Computed values

[DFT (r2SCAN)] K2ZnSiO4 [Pca21]: bulk over shear modulus = 2.19, longitudinal sound speed = 5.72 km/s, transverse sound speed = 3.05 km/s, mean sound speed = 3.40 km/s, Debye temperature = 417 K, minimum lattice thermal conductivity = 1.1 W/(m K)
[DFT (r2SCAN)] monoclinic Cu2CdSnSeS3 [Cm]: bulk over shear modulus = 2.80, longitudinal sound speed = 4.49 km/s, transverse sound speed = 2.21 km/s, mean sound speed = 2.48 km/s, Debye temperature = 264 K, minimum lattice thermal conductivity = 0.63 W/(m K)